Compound; Space group; Theory; Result
trigonal AgRuTeO6; No. 163; r2SCAN; "nearest-neighbour bond length d(Te–O) 1.95 angstrom; nearest-neighbour bond length d(Ru–O) 1.96 angstrom; nearest-neighbour bond length d(Ag–O) 2.41 angstrom"
orthorhombic K2NaAlAs2 (potassium sodium aluminum arsenide); No. 72; r2SCAN+rVV10; "nearest-neighbour bond length d(Al–As) 2.53 angstrom; nearest-neighbour bond length d(Na–As) 2.92 angstrom; nearest-neighbour bond length d(K–As) 3.34 angstrom"
RbNbO(AsO4)Cl; P4/nmm; r2SCAN; "nearest-neighbour bond length d(As–O) 1.68 angstrom; nearest-neighbour bond length d(Nb–O) 1.71 angstrom; nearest-neighbour bond length d(Nb–Cl) 2.68 angstrom; nearest-neighbour bond length d(Rb–O) 3.14 angstrom"
tetragonal Li6ZnO4 (lithium zinc oxide); No. 137; r2SCAN; "nearest-neighbour bond length d(Li–O) 1.89 angstrom; nearest-neighbour bond length d(Zn–O) 1.98 angstrom"
monoclinic Na2ZnGeO4; No. 7; r2SCAN; "nearest-neighbour bond length d(Ge–O) 1.76 angstrom; nearest-neighbour bond length d(Zn–O) 1.94 angstrom; nearest-neighbour bond length d(Na–O) 2.25 angstrom"
cubic TiGeF6; No. 225; r2SCAN+U; "nearest-neighbour bond length d(Ti–F) 1.88 angstrom; nearest-neighbour bond length d(Ge–F) 2.22 angstrom"
Ge2Te3; P-31m; r2SCAN+rVV10; "nearest-neighbour spacing d(Ge–Ge) 2.41 angstrom; nearest-neighbour bond length d(Ge–Te) 2.58 angstrom"
orthorhombic MnSeO4; No. 62; r2SCAN+U; "nearest-neighbour bond length d(Se–O) 1.63 angstrom; nearest-neighbour bond length d(Mn–O) 2.08 angstrom"
monoclinic K2CuP4O12; No. 9; r2SCAN; "nearest-neighbour bond length d(P–O) 1.47 angstrom; nearest-neighbour bond length d(Cu–O) 1.94 angstrom; nearest-neighbour bond length d(K–O) 2.64 angstrom"
Ag2CdSiS4; I-42m; r2SCAN; "nearest-neighbour bond length d(Si–S) 2.14 angstrom; nearest-neighbour bond length d(Ag–S) 2.55 angstrom; nearest-neighbour bond length d(Cd–S) 2.57 angstrom"
ZrAsO4; Cm; r2SCAN; "nearest-neighbour bond length d(As–O) 1.66 angstrom; nearest-neighbour bond length d(Zr–O) 1.92 angstrom"
trigonal SrCa2As2 (strontium calcium arsenide); No. 164; r2SCAN+rVV10; "nearest-neighbour bond length d(Ca–As) 2.89 angstrom; nearest-neighbour bond length d(Sr–As) 3.32 angstrom"
tetragonal NiRhTeO6; No. 102; r2SCAN+U; "nearest-neighbour bond length d(Te–O) 1.94 angstrom; nearest-neighbour bond length d(Rh–O) 1.96 angstrom; nearest-neighbour bond length d(Ni–O) 2.00 angstrom"
monoclinic Sn2SiF8; No. 12; r2SCAN+rVV10; "nearest-neighbour bond length d(Si–F) 1.68 angstrom; nearest-neighbour bond length d(Sn–F) 2.09 angstrom"
monoclinic Lu3BiO3 (lutetium bismuth oxide); No. 12; r2SCAN; "nearest-neighbour bond length d(Lu–O) 2.16 angstrom; nearest-neighbour bond length d(Lu–Bi) 3.14 angstrom"
monoclinic Al2TiCl8 (aluminum titanium chloride); No. 15; r2SCAN+U+rVV10; "nearest-neighbour bond length d(Al–Cl) 2.09 angstrom; nearest-neighbour bond length d(Ti–Cl) 2.57 angstrom"
GaS; R3m; r2SCAN+rVV10; nearest-neighbour bond length d(Ga–S) 2.33 angstrom
BaCu2As2; I4/mmm; r2SCAN; "nearest-neighbour bond length d(Cu–As) 2.45 angstrom; nearest-neighbour bond length d(Ba–As) 3.41 angstrom"
ordered inverse spinel MgIn2O4; No. 91; r2SCAN; "nearest-neighbour bond length d(In–O) 2.06 angstrom; nearest-neighbour bond length d(Mg–O) 2.08 angstrom"
MgGa2GeN4; I-42m; r2SCAN; "nearest-neighbour bond length d(Ge–N) 1.87 angstrom; nearest-neighbour bond length d(Ga–N) 1.96 angstrom; nearest-neighbour bond length d(Mg–N) 2.06 angstrom"
cubic Hg2Ni2OF6; No. 227; r2SCAN+U; "nearest-neighbour bond length d(Ni–F) 1.99 angstrom; nearest-neighbour bond length d(Hg–O) 2.24 angstrom"
orthorhombic ZnAs; -; r2SCAN; "nearest-neighbour spacing d(As–As) 2.43 angstrom; nearest-neighbour bond length d(Zn–As) 2.47 angstrom"
cubic Ca6PtO8 (calcium platinum oxide); No. 225; r2SCAN; "nearest-neighbour bond length d(Pt–O) 2.08 angstrom; nearest-neighbour bond length d(Ca–O) 2.36 angstrom"
orthorhombic Ba4FeTaO8 (barium iron tantalum oxide); No. 65; r2SCAN+U; "nearest-neighbour bond length d(Ta–O) 1.99 angstrom; nearest-neighbour bond length d(Fe–O) 2.03 angstrom; nearest-neighbour bond length d(Ba–O) 2.68 angstrom"